{"compound": "CdTi2C", "space_group": "Cm", "method": "PET-OMat-S (machine-learned potential)", "mean atomic volume [Å3/atom]": 15.2}
{"compound": "CdPtSn2O6", "space_group": "Cmmm", "method": "MACE-MPA-0 (machine-learned potential)", "remark": "without LO-TO splitting", "highest optical phonon frequency at Γ [1/cm]": 628}
{"compound": "2H-NbSe2", "method": "r²SCAN+D3(BJ)", "lowest optical phonon frequency at Γ (imaginary shown as negative) [1/cm]": 18.90}
{"compound": "Mn2SnS4", "space_group": "Cmmm", "system": "+2.25% shear strain between [010] and [100]", "method": "MACE-MPA-0 (machine-learned potential)", "strain energy [meV atom⁻¹]": 1.152, "shear stress [GPa]": 0.810}